Calculated properties

compound	case	theory	remark	result
glassy InGaZnO₄	O atom (of a hydroxyl; neighbours Zn at 2.00 Å (which has 4 O), Zn at 2.03 Å (4 O), Zn at 2.04 Å (4 O); H at 0.978 Å; 0.98 Å from the defect) at interstitial H (charge +1; as a hydroxyl; nearest metals Zn at 2.3 Å, Zn at 2.6 Å, Zn at 2.6 Å, Zn at 2.7 Å and Ga at 2.8 Å)	HSE06 ΔSCF on r2SCAN geometries	a learned potential made the glass; without the cell's charged background, about 0.2 eV higher per unit of positive charge	O 1s binding energy relative to the average for oxygen in the defect-free film 0.94 eV
α-cristobalite SiO2(101) with 4.9 single silanols per nm²	C atom (in C6H17HfN2; bonded to 3 H and N; 3.9 Å above the adsorbate-free surface's top heavy atom) of the adsorbed product of the step O-Hf(NEtMe)3* + H2 → O-HfH(NEtMe)2* + HNEtMe (earlier: Hf(NEtMe)4 binds at O-H and loses NEtMe as HNEtMe), coverage 0.61 per nm²	PBEsol ΔSCF on r2SCAN+rVV10 geometries	not checked against measurements; the product may have lower forms	C 1s binding energy shift vs. C bound to 3 H and N in gaseous TEMAH -0.04 eV